First-principles data

porous OSG (SiCOH) with CH3/Si = 2/3 (Si₂₇C₁₈O₄₅H₅₄ cell), reaction Si-CH3 + H2 → Si-H + CH4 of one molecule with one Si-CH3 bond, before the molecule arrives at one representative 1.84 Å Si–C bond, attacked Si coordinated by 3 O and 1 C, leaving C by 3 H and 1 Si at 111°, 111° and 112° to that bond
functional: r2SCAN+rVV10
remark: the glass is a bond-switching model
Bader charge of the attacked Si: 3.17 e
Bader charge of the leaving C: -0.77 e

organosilica glass (SiCOH) with equimolar CH3 and Si (model composition Si₂₂C₂₂O₃₃H₆₆), reaction Si-O + NH3 → Si-NH2 + H-O of one molecule with one Si-O bond, at the saddle point for cleaving one typical 1.62 Å bond of a 150° Si–O–Si bridge, attacked Si center with 3 O and 1 C ligands, leaving O linked to 2 Si
functional: r2SCAN+rVV10
remark: the glass is a bond-switching model
Bader charge of the attacked Si: 3.13 e
Bader charge of the leaving O: -1.55 e
Bader charge of the molecule's N: -1.47 e
Bader charge of the transferred H: 0.57 e